Computed values

When W(Al) in α-Al2O3 (charge +3) is calculated with r2SCAN + T-matrix (remark: not checked against measurements; the defect's scattering is probably a little low; a charged defect's resonance can depend on the cell's size), the lowest resonant phonon-scattering frequency (sharp or broad, from the scattering phase shifts) is 3.4 THz.

We ran harmonic transition-state theory on rev-vdW-DF2 on the dissociation CH3CH2I* → C2H5* + I* on the Mo(110) surface precovered with 1.1 toluene molecules per nm² (1.75 nm² cell) (remark: this method missed its lab check on clean surfaces' barriers; any barrier to entering the layer is left out; further bonds break past the saddle) and found that its log10 of the reaction probability per collision from the gas (300 °C, if the layer doesn't block it) is 0.0.

When the transition state for diffusion of O into the Al-terminated γ-TiAl(110) surface (indices of the four-atom cell, the most weakly bound atom of an adsorbed layer of 10.2 O atoms/nm² (7 per cell), with the others left on the surface, between its most stable site up to 2.15 Å deep and that 2.15 to 5 Å deep) is calculated with rev-vdW-DF2, the largest displacement of a host atom (in the cell, from all its O atoms together) is 1.31 Å and the strain energy of the host lattice (in the cell, from all its O atoms together) is 3.72 eV.

We ran HSE06 on r2SCAN geometries on an O atom (bonded to 1 Ga and 3 Zn; 3.76 Å from the defect) at interstitial H (charge +1; as a hydroxyl; nearest metals Zn at 2.3 Å, Ga at 2.3 Å, Zn at 2.4 Å, Ga at 2.6 Å and Ga at 2.6 Å) in amorphous oxide of Ga and Zn in the atomic ratio 1:1 (remark: such values missed their lab check; a learned potential made the glass) and found that its quadrupole coupling C_Q of ¹⁷O is 2.07 MHz.

When the recoil ejection of H from the surface of amorphous SiO2 with 2.1 OSiMe3/nm² and 2.1 OH/nm² (kick along the outward normal to the H atom, which has 1 H-O bond to the surface and lies 3.80 Å below the highest atom, 1.45 nm² cell at 0 K, one trajectory after a recoil of 8.55 eV) is calculated with r2SCAN molecular dynamics (remark: a learned potential made the glass), the kinetic energy of the H along the normal (at 15.12 fs) is 1.40 eV, the kinetic energy of the H along the normal (at 18.27 fs) is 1.22 eV, the kinetic energy of the H along the normal (at 21.54 fs) is 1.21 eV, the kinetic energy of the H along the normal (at 24.84 fs) is 1.22 eV, the kinetic energy of the H along the normal (at 28.13 fs) is 1.22 eV and the kinetic energy of the H along the normal (at 31.43 fs) is 1.21 eV.

We ran r2SCAN on HSE06 geometries on Hg(Si) in β-Si3N4 (charge -1, spin 1/2, about Cs symmetry, nucleus: N with 2 Si at 1.65 to 1.66 Å and 1 Hg at 2.07 Å, 3.39 Å from the atom with the most spin, mean of 2 alike) and found that its quadrupole coupling eQVzz/h of ¹⁴N is -1.57 MHz and its net spin on the atom (in its Voronoi cell) is 0.066 electrons.

We ran PBEsol on the band of the symmetric Ge-Si stretch of SiH2 bonded to two Ge (one mode per cell) at the reacting site before the step SiH2* → SiH* + H* (bridging neighbouring atoms of two dimers in one row (Ge and Ge)) on otherwise clean Si(001)-2×1, with its top layer of Ge (2.4 nm² cell) and found that its mean length of the stretching bonds is 2.448 Å.

We ran ωB97X-D3(BJ) on the WHF5 + H2 → WH2F4 + HF TS (protolysis, gas phase) (singlet path) and found that its H-F distance (forming bond) is 1.19 Å and its H-F Mayer bond order (forming bond) is 0.40.